DFT results

The (001) facet of ScTiNi (Pnma) (7.3 Å thin film) was studied in r2SCAN meta-GGA, where its mean NN distance equals 2.390 angstrom, its slab thickness d between the centres of the outermost atoms equals 6.277 angstrom and its min. internuclear distance equals 2.270 angstrom.
The (001) facet of Ba<sub>5</sub>P<sub>4</sub> (Cmce) (8.3 Å thin film) was studied in HSE06 hybrid DFT, where its mean NN distance equals 2.939 angstrom, its slab thickness d between the centres of the outermost atoms equals 6.612 angstrom and its min. internuclear distance equals 2.258 angstrom.
The (111) facet of L12 PtNi<sub>3</sub> (Pm-3m) (4.2 Å thin film) was studied in DFT (PBEsol), where its mean NN distance equals 2.478 angstrom, its slab thickness d between the centres of the outermost atoms equals 2.088 angstrom and its min. internuclear distance equals 2.459 angstrom.
The (110) facet of PtPdCu<sub>2</sub> (Fm-3m) (10.5 Å thin film) was studied in r2SCAN meta-GGA, where its mean NN distance equals 2.558 angstrom, its slab thickness d between the centres of the outermost atoms equals 8.466 angstrom and its min. internuclear distance equals 2.537 angstrom.
Within r2SCAN meta-GGA, the (101) facet of Sr<sub>5</sub>O<sub>4</sub> (I4/m) (8.8 Å thin film) is found to have a mean NN distance of 2.407 angstrom, a slab thickness d between the centres of the outermost atoms of 7.713 angstrom and a min. internuclear distance of 2.363 angstrom.
The (100) facet of Zr<sub>2</sub>Pt<sub>2</sub>Ga (C2/c) (8.8 Å thin film) was studied in r2SCAN meta-GGA, where its mean NN distance equals 2.596 angstrom, its slab thickness d between the centres of the outermost atoms equals 6.980 angstrom and its min. internuclear distance equals 2.520 angstrom.
Within r2SCAN meta-GGA, the (100) facet of SrAu<sub>3</sub>Si<sub>2</sub> (C2/m) (14.6 Å thin film) is found to have a mean NN distance of 2.586 angstrom, a slab thickness d between the centres of the outermost atoms of 12.97 angstrom and a min. internuclear distance of 2.419 angstrom.
Within r2SCAN meta-GGA, the (001) facet of MnCo<sub>5</sub>Ga<sub>6</sub> (Immm) (6.0 Å thin film) (remark: doubtful) is found to have a mean NN distance of 2.457 angstrom, a slab thickness d between the centres of the outermost atoms of 4.460 angstrom and a min. internuclear distance of 2.410 angstrom.
The (010) facet of RuPdO<sub>4</sub> (Cmmm) (9.5 Å thin film) was studied in r2SCAN meta-GGA, where its mean NN distance equals 1.948 angstrom, its slab thickness d between the centres of the outermost atoms equals 8.794 angstrom and its min. internuclear distance equals 1.895 angstrom.
Within r2SCAN meta-GGA, the (10-11) surface of Ag2Cu5 (R-3m) (11.5 Å film) is found to have a mean NN distance of 2.519 angstrom, a slab thickness d between the centres of the outermost atoms of 11.15 angstrom and a min. internuclear distance of 2.427 angstrom.
The (10-11) facet of HfV<sub>6</sub>Ge<sub>6</sub> (P6/mmm) (3.9 Å thin film) was studied in r2SCAN meta-GGA, where its mean NN distance equals 2.431 angstrom, its slab thickness d between the centres of the outermost atoms equals 4.604 angstrom and its min. internuclear distance equals 2.303 angstrom.
Within DFT (PBEsol), a (001)-oriented film of Rh<sub>4</sub>Pd (parent-cubic {110} orientation, thickness of about 14 Å, with replacement of the outermost rhodium by platinum) is found to have a mean NN distance of 2.634 angstrom, a height difference Δz between the highest and lowest atoms of 12.00 angstrom and a substituent–host nearest-neighbor distance in the film of 2.627 angstrom.
The (0001) facet of Ag<sub>5</sub>Al<sub>2</sub> (R-3m) (15.8 Å thin film) was studied in r2SCAN meta-GGA, where its mean NN distance equals 2.802 angstrom, its slab thickness d between the centres of the outermost atoms equals 13.58 angstrom and its min. internuclear distance equals 2.751 angstrom.
Within r2SCAN meta-GGA, the (11-20) surface of Ba4PdCuZn2 (P-6m2) (4.5 Å film) is found to have a mean NN distance of 2.795 angstrom, a slab thickness d between the centres of the outermost atoms of 2.985 angstrom and a min. internuclear distance of 2.425 angstrom.
Within HSE06 hybrid DFT, the (11-20) surface of Al2AsSb (P3m1) (6.3 Å film) is found to have a mean NN distance of 2.511 angstrom, a slab thickness d between the centres of the outermost atoms of 4.883 angstrom and a min. internuclear distance of 2.406 angstrom.
The (001) facet of Tl<sub>2</sub>HgSiSe<sub>4</sub> (I-42m) (13.4 Å thin film) was studied in r2SCAN meta-GGA, where its mean NN distance equals 2.586 angstrom, its slab thickness d between the centres of the outermost atoms equals 13.01 angstrom and its min. internuclear distance equals 2.253 angstrom.
Within r2SCAN meta-GGA, the (11-20) surface of Ru5Pt (P-6m2) (6.8 Å film) is found to have a mean NN distance of 2.547 angstrom, a slab thickness d between the centres of the outermost atoms of 5.394 angstrom and a min. internuclear distance of 2.472 angstrom.
The (010) surface of Fe3B (Pnma) (16.3 Å film) was studied in DFT (PBEsol), where its mean NN distance equals 2.040 angstrom, its slab thickness d between the centres of the outermost atoms equals 15.46 angstrom and its min. internuclear distance equals 2.014 angstrom.
Within HSE06 hybrid DFT, the (001) facet of CsAuSe<sub>3</sub> (C2/c) (14.1 Å thin film) is found to have a mean NN distance of 2.629 angstrom, a slab thickness d between the centres of the outermost atoms of 13.79 angstrom and a min. internuclear distance of 2.357 angstrom.
Within r2SCAN meta-GGA, the (11-20) facet of NiAgAl<sub>3</sub> (R3m) (7.1 Å thin film) is found to have a mean NN distance of 2.549 angstrom, a slab thickness d between the centres of the outermost atoms of 5.671 angstrom and a min. internuclear distance of 2.288 angstrom.
The (10-10) facet of Pt<sub>3</sub>Pd<sub>2</sub>Zn<sub>4</sub> (P-3m1) (11.1 Å thin film) was studied in r2SCAN meta-GGA, where its mean NN distance equals 2.549 angstrom, its slab thickness d between the centres of the outermost atoms equals 9.858 angstrom and its min. internuclear distance equals 2.495 angstrom.
The (10-10) facet of TiCu<sub>2</sub> (P6/mmm) (7.3 Å thin film) was studied in r2SCAN meta-GGA, where its mean NN distance equals 2.448 angstrom, its slab thickness d between the centres of the outermost atoms equals 6.040 angstrom and its min. internuclear distance equals 2.409 angstrom.
The (100) facet of CdSe (Pmmn) (8.6 Å thin film) was studied in HSE06 hybrid DFT, where its mean NN distance equals 2.614 angstrom, its slab thickness d between the centres of the outermost atoms equals 6.940 angstrom and its min. internuclear distance equals 2.581 angstrom.
A (110)-oriented film of BaVS<sub>3</sub> (ca. 11 Å thick, outermost sulfur exchanged for selenium) was studied in DFT (PBEsol), where its mean NN distance equals 2.445 angstrom, its height difference Δz between the highest and lowest atoms equals 9.967 angstrom and its substituent–host nearest-neighbor distance in the film equals 2.345 angstrom.